Simulation summary

triclinic Ga2CuSi2As5 [P1] was studied in DFT (r2SCAN), where its mean electron mass equals 0.18 electron masses.
orthorhombic BiSCl [Pnma] was studied in DFT (r2SCAN), where its mean electron mass equals 0.59 electron masses.